Q: What does ωB97M-V/SMD//B3LYP-D4 give for the transition state of the first step in aqueous-phase Ta-O cleavage of the Ta<sub>2</sub>O<sub>5</sub> model compound TaO(OH)<sub>2</sub>-OTaO(OH)<sub>2</sub> by F⁻ (6 further explicit waters, etchant at 1 mol/L, a path on which the metal first binds the new group; at this point: Ta-F forms)?
A: The Wiberg bond order between the central Ta and the leaving O is 0.71, the intrinsic atomic orbital partial charge on the central tantalum atom is 1.93 e, the intrinsic atomic orbital (IAO) charge of the departing oxygen is -0.80 e and the Wiberg index of the developing Ta···F bond is 0.05.